sodium yttrium carbonate (No. 16) by r2SCAN → formation energy from the elements -2.23 eV/atom
Th3C4N2 (No. 12) by r2SCAN → formation energy from the elements -0.83 eV/atom
PdTi2O6 (No. 162) by r2SCAN+rVV10 → formation energy from the elements -2.23 eV/atom
LiYTe2 (No. 164) by r2SCAN → formation energy from the elements -1.52 eV/atom
CdScRe3N6 (No. 146) by PBE → formation energy from the elements -0.15 eV/atom
ThMn2GeC (Cmcm) by r2SCAN → formation energy from the elements -0.50 eV/atom
LiVO2 (No. 141) by r2SCAN+U → formation energy from the elements -2.46 eV/atom
Y3RuAl3Si2 (No. 189) by r2SCAN → formation energy from the elements -0.81 eV/atom